Simulation summary

Within DFT-HSE06, Ti₃PbO (Pm3̄m) (on the lattice of Ti3SnO) is found to have a calculated Eg of 0.0 eV.

Within r²SCAN+D3(BJ), NaTiSe₄ (P2₁/c) is found to have a calculated Eg of 1.1 eV.

PbSrPBr (R3m) was studied in r²SCAN+rVV10, where its calculated Eg equals 1.7 eV.

Ge2Al2S5 (P-3m1) was studied in DFT-HSE06, where its calculated Eg equals 0.0 eV.

C₃H₉ClSi (P2₁/m) (at 4 GPa) was studied in r²SCAN+D3(BJ), where its calculated Eg equals 6.7 eV.

TiSnPtSe₆ (Cm) (on the lattice of TiSnPtS6) was studied in DFT-HSE06, where its calculated Eg equals 0.8 eV.

Within MS-PBEl, Rb₂AuBr₇ (I4/mmm) is found to have a calculated Eg of 1.7 eV.

Within WC, GeRuSi (Pnma) is found to have a calculated Eg of 0.0 eV.

Ca₄Mg₄Si₃Ge (I4mm) (+0.5% biaxial strain in the (001) plane) was studied in SOGGA11, where its calculated Eg equals 0.4 eV.

Within DFT-HSE06, PdNiGe₂ (P2₁/m) (-3.6% uniaxial strain along [001]) is found to have a calculated Eg of 0.0 eV.

Within rev-vdW-DF2, HfZrVTe₆ (R3) is found to have a calculated Eg of 0.0 eV.

FeIr8 (I4/mmm) was studied in DFT-HSE06, where its calculated Eg equals 0.0 eV.

Within DFT-r2SCAN, Si₃O₄ (Pbam) is found to have a calculated Eg of 0.0 eV.

Experiment gives unstrained Au5Sn (R32) a band gap of 0 eV (a metal, no gap). ζ′-Au₅Sn (+1.5% biaxial strain in the (0001) plane) was studied in DFT-HSE06, where its calculated Eg equals 0.0 eV.

YZrNO2 (I212121) (at 8 GPa) was studied in DFT-HSE06, where its calculated Eg equals 3.5 eV.

MgCdHg₂Te₄ (P3m1) was studied in DFT-r2SCAN, where its calculated Eg equals 0.4 eV.

Within DFT (LDA), HfIrFeB2 (I-4m2) is found to have a calculated Eg of 0.0 eV.

Within HLE17, Sc₃FeSe₆ (R3̄) is found to have a calculated Eg of 0.4 eV.

Within optB86b-vdW, Rh₅NiAl₆ (Cmmm) is found to have a calculated Eg of 0.0 eV.

Within DFT-PBEsol, Lu₂YAlO₆ (R3̄) (on the lattice of La2YAlO6) is found to have a calculated Eg of 3.6 eV.

Within DFT-PBEsol, Cs₂KVBr₆ (Fm3̄m) (spins ferromagnetic) is found to have a calculated Eg of 0.0 eV.

Within DFT-r2SCAN, Cs₂Se₅ (C2/m) (on the lattice of Cs2Te5) is found to have a calculated Eg of 0.6 eV.

PbZnSSe (R3m) (on the lattice of HgZnSSe) was studied in DFT-PBEsol, where its calculated Eg equals 0.4 eV.

Ba₂ZnO₃ (P3̄m1) was studied in WC, where its calculated Eg equals 1.9 eV.

In6N4PAs (P3m1) (+2% biaxial strain in the (0001) plane) was studied in mBEEF, where its calculated Eg equals 0.0 eV.

WMn₂AlB₄ (Pmmm) was studied in HSE12s, where its calculated Eg equals 0.0 eV.

Within PBEsol+DMFT, Pt₇Co₄ (P1̄) is found to have a calculated Eg of 0.0 eV.

C₁₂H₄F₄Cl₂O₂ (P1̄) (at 1 GPa) was studied in M06-SX, where its calculated Eg equals 2.5 eV.

In experiments on NaTaO3 (phase not stated), the band gap is 4.0 eV (powder, NiO-loaded photocatalyst). NaTaO₃ (sodium tantalate) (Fd3̄m) was studied in HSE06@PBE, where its calculated Eg equals 4.3 eV.

Within TPSSh, SrO₂ (strontium peroxide) (Pnma) (+1.6% biaxial strain in the (001) plane, other dimensions held) is found to have a calculated Eg of 4.0 eV.

Within AM05+SOC, Co₄N (tetracobalt nitride) (Pm3̄m) (+1% uniaxial strain along [001]) is found to have a calculated Eg of 0.0 eV.

Within rev-vdW-DF2, AlSF (P1̄) is found to have a calculated Eg of 3.6 eV.